Calculated properties

PBEsol run on HfZrPt12In2 [I4/mmm] finished: lowest zone-center optical phonon frequency (negative if imaginary) = 72.71 cm-1
PET-MAD-S 1.6+D3(BJ) (machine-learned potential) run on monoclinic Bi2Sb2SeTe5 [Cm] finished: lowest zone-center optical phonon frequency (negative if imaginary) = 16.70 cm-1
SevenNet-0 (machine-learned potential) run on tetragonal Zn2HfSe4 [I-42m] finished: lowest zone-center optical phonon frequency (negative if imaginary) = 55.66 cm-1
PBEsol run on orthorhombic Ni2Co5Cu [Cmmm] finished: lowest zone-center optical phonon frequency (negative if imaginary) = 120.0 cm-1
PBEsol run on tetragonal Al2SSe2 [I4_1md] finished: lowest zone-center optical phonon frequency (negative if imaginary) = 62.91 cm-1, orientationally averaged electronic relative permittivity εr,∞ = 4.865, zero-frequency electronic refractive index (directional average) = 2.206, double refraction (ne − no) = -0.044
SevenNet-l3i5 (machine-learned potential) run on orthorhombic BeMg3Se2Te2 [Pmm2] finished: lowest zone-center optical phonon frequency (negative if imaginary) = 45.45 cm-1
HISS run on tetragonal HfTiNbSn [P4mm] finished: lowest zone-center optical phonon frequency (negative if imaginary) = 126.0 cm-1
r2SCAN run on Pd4InSn2Sb [Pmm2] finished: lowest zone-center optical phonon frequency (negative if imaginary) = 32.26 cm-1
r2SCAN+D3(BJ) run on rhombohedral COTe [R3m], +1% [11-20] uniaxial strain (remark: doubtful: the differences between the cells may be largely numerical noise or rounding) finished: lowest zone-center optical phonon frequency (negative if imaginary) = 75.59 cm-1
r2SCAN run on monoclinic CsTlIn2Cl4 [P2/m] finished: lowest zone-center optical phonon frequency (negative if imaginary) = -73.03 cm-1
PBEsol run on tetragonal MnRh3Al2 [P4/mmm] (remark: not the ground state) finished: lowest zone-center optical phonon frequency (negative if imaginary) = 115.1 cm-1
PBEsol run on Ni2GeSi [P4/nmm] finished: lowest zone-center optical phonon frequency (negative if imaginary) = 99.32 cm-1